First-principles data

BaOs2Ge2 in I4/mmm by r²SCAN → compression modulus 72 GPa